Calculated properties

Task: estimate the PET-OMat-S (machine-learned potential) result for Co4 Ir1 in C2/m, monoclinic (remark: without LO-TO splitting).
Answer: highest Γ-point phonon frequency 247 cm^-1

Q: What does MACE-MPA-0+D3(BJ) (machine-learned potential) give for Bi2 Cs1 Mg4 Sb1 in P4/mmm, tetragonal (remark: without LO-TO splitting)?
A: The highest Γ-point phonon frequency is 247 cm^-1.

Q: What does PET-OMAD-S+D3(BJ) (machine-learned potential) give for Li2 Se2 Si1 Te2 Zn1 in C2, monoclinic (remark: without LO-TO splitting)?
A: The highest Γ-point phonon frequency is 438 cm^-1.

Task: estimate the PBEsol result for Bi3 S1 Sc4 in Cmmm, orthorhombic (remark: without LO-TO splitting).
Answer: highest Γ-point phonon frequency 252 cm^-1